MgZrRhIn (F-43m), neutral Mg-on-Rh antisite, 32-atom cell, from the pure elements
functional: optB88-vdW
remark: doubtful: it includes the strain energy of another functional's geometry
defect formation enthalpy ΔHf: 3.38 eV

VRh(100) surface (Cmmm, orthorhombic), 17.3 Å thick
functional: HISS
theoretical bandgap: 0.00 eV